crystal, space group, theory, result
hexagonal AuC₂SSc₄, "P6̄m2, No. 187", DFT-r2SCAN, number of 3p electrons per sulfur atom in filled states 4.8; centroid of the occupied S 3p PDOS (EF = 0) -4.19 eV
orthorhombic Ag₂AlLa₆, "Immm, No. 71", DFT-r2SCAN, number of 3p electrons per aluminum atom in filled states 2.1; centroid of the occupied Al 3p PDOS (EF = 0) -1.39 eV
monoclinic C₂ILaO₆, "C2/c, No. 15", DFT-r2SCAN, number of 5p electrons per iodine atom in filled states 4.5; I 5p-band center vs. VBM (occupied states) -0.81 eV; number of 2p electrons per oxygen atom in filled states 4.6; O 2p-band center vs. VBM (occupied states) -3.58 eV
Cs2TlGe2I7, C2/m, r2SCAN+rVV10, number of 5p electrons per cesium atom in filled states 6.0; Cs 5p-band center vs. VBM (occupied states) -8.54 eV; number of 6s electrons per thallium atom in filled states 2.0; Tl 6s-band center vs. VBM (occupied states) -5.49 eV; number of 6p electrons per thallium atom in filled states 0.7; number of 4s electrons per germanium atom in filled states 1.9